First-principles data

the reactant complex of the gas-phase reaction SiCl3(CH2CH2CH3) + Si(OOH)(OSiH3)3 → Si(OSiH3)3(OOSiCl2(CH2CH2CH3)) + HCl, singlet; second reactant: a molecular model of a hydroperoxide; surface modeled: silica by ωB97X-D3(BJ) → S − S(separated reactants) at 298 K and 1 bar -186.6 J/(mol K), Hirshfeld partial charge summed over the first reactant's atoms 0.05 e
Ge:Sn (Fd-3m, [Sn] = 3.4×10²⁰ cm⁻³, 0.781% of Ge sites), periodic array of neutral dopants, at the undoped r2SCAN lattice, no spin-orbit coupling, conduction band edge taken at L by TASK on r2SCAN geometries (remark: not checked against measurements) → E(lowest split CBM level, doped) − E_CBM(undoped) -0.002 eV, CB-edge spectral weight in the lowest split level 75 %, energy of the second-lowest split conduction-band-edge level in the doped crystal relative to the undoped edge 0.048 eV, Bloch spectral weight of the next-to-lowest level of the split CB edge 22 %
clean Mo(110), bis(ethylcyclopentadienyl)ruthenium adsorbed on a full inhibitor layer of acetylacetone (enol) (bound by Hacac → C5H7O2* + ½ H2; 3.3 per nm²), 1.54 nm² cell by transition-state theory on optB88-vdW//r2SCAN+rVV10 (remark: not checked against measurements; with estimated vibrations) → Arrhenius E_a for molecular desorption at 250 °C 0.70 eV, log10(k_des/s⁻¹) for molecular desorption at 150 °C 9.9, log10(k_des/s⁻¹) for molecular desorption at 250 °C 11.5, log10(k_des/s⁻¹) for molecular desorption at 350 °C 12.6
gas-phase reaction SnMe4 + H2O → SnMe3(OH) + CH4 by transition-state theory on r2SCAN-D4//PBE0-D3(BJ) (remark: not checked against measurements; the barrier from the reactants' complex may be much higher) → common logarithm of the pseudo-unimolecular rate constant in s⁻¹ at 200 °C with the co-reactant at 100 Pa -9.9, common logarithm of the pseudo-unimolecular rate constant in s⁻¹ at 300 °C with the co-reactant at 100 Pa -7.5, common logarithm of the pseudo-unimolecular rate constant in s⁻¹ at 400 °C with the co-reactant at 100 Pa -5.8
tetragonal P42/nmc HfO2 with Ce substituting 6.25% of the cations, stress-free, one quasi-random Hf30Ce2O64 cell by r2SCAN+rVV10 (remark: not checked against measurements) → mean optical dielectric constant 4.92
ZrO2 (polar orthorhombic, Pca2_1) co-doped with Y on 12.5% and Ti on 6.25% of cation sites, with charge-compensating vacancies on 3.12% of the O sublattice, stress-free, one quasi-random Zr26Y4Ti2O62 cell, uniform polarization reversal with oxygen crossing the cation planes, through Pbcm by r2SCAN (remark: not checked against measurements; the polar phase is strongly distorted) → barrier height for polarization switching 135.8 meV per formula unit, energy difference between the reversed and initial states at fixed dopant positions 36.9 meV per formula unit, P_sp (half the switching charge along c) 70.9 μC/cm²
gas-phase reaction [Mo(OiPr)4]2 → 2 Mo(OiPr)4 by ωB97M-V//PBE0-D3(BJ) (remark: not checked against measurements; a ground state's spin is unsure) → ΔH_298K of dissociation 204.6 kJ mol⁻¹, reaction Gibbs free energy at 298 K and 1 bar 123 kJ mol⁻¹, reaction Gibbs free energy at 500 K and 1 bar 70 kJ mol⁻¹, reaction Gibbs free energy at 700 K and 1 bar 18 kJ mol⁻¹
bare amorphous InGaZnO4, surface Zn atom (bonded to 2 O, and to C of the adsorbate; 1.4 Å below the adsorbate-free surface's top heavy atom) beside the adsorbed product of the step AlMe2* → AlMe* + Me* (earlier: AlMe3 monomer dissociates at its bond to Me), coverage 0.86 per nm² by HSE06 ΔSCF on r2SCAN+rVV10 geometries (remark: its lab check passed, but had no case like this; one small patch, and a learned potential made the glass; the product may have lower forms) → E_B(Zn 2p3/2) − E_B(substrate Zn 2p3/2) 0.28 eV
C-type Y2O3, Au-for-Y substitution (Au_{Y}), on the 24d site with 6 O neighbours at a mean 2.28 Å by r2SCAN with HSE06 band edges (remark: spin-orbit coupling matters here, and is left out; less sure for a partly filled d or f shell; may be too deep; the host's gap may be too narrow) → (-2/0) charge transition level above the VBM 2.79 eV, (-2/0) charge transition level below the CBM 2.87 eV
otherwise clean In0.25Ga0.75N(10-10) surface, reaction Mg(C5H5)2(g) + NH2* → NH(MgC5H5)* + C5H6(g) (exchange with a surface group; the two bonds swap partners) at a surface Ga atom, a neighbouring N bears H, 1.39 nm² cell by r2SCAN+rVV10 (remark: crowded by its periodic images; one random arrangement of the alloy; the saddle covers only a later part of the step) → TS distance between the Mg and N atoms that become bonded 2.04 Å, TS distance between the C and H atoms that become bonded 1.17 Å, TS bond length r(Mg–C), shortest of 5 bonds broken in the reaction 2.58 Å, length of the longest of 5 scissile Mg–C bonds in the TS geometry 3.20 Å, d(N–H) at the TS (bond cleaved) 1.88 Å, lower-bound estimate of the transition structure's imaginary frequency 156 1/cm
Y2Si2O7 in the amorphous state, reaction Si-O + H2O → Si-OH + H-O of one molecule with one Si-O bond, at one 1.66 Å bond picked as typical, with the attacked Si bonded to 4 O, and the leaving O to 1 Si and 2 Y at angles of 99° and 126° to the bond by r2SCAN on r2SCAN+rVV10 geometries (remark: not checked against measurements; a learned potential made the glass; other bonds change too; the search is unsure in glasses with a metal) → ΔE(free molecule + empty glass → pre-reaction complex) 0.79 eV
homonuclear pair of neutral selenium atoms in isolation, lowest electronic state found, the interaction energy over the bare nuclei's repulsion by scalar-relativistic r2SCAN (remark: not checked against measurements) → screening function at r = 1.2 Å 0.00400, screening function at r = 1.3 Å 0.00273, screening function at r = 1.4 Å 0.00176, screening function at r = 1.5 Å 0.00104, screening function at r = 1.6 Å 0.000519, screening function at r = 1.8 Å -0.000123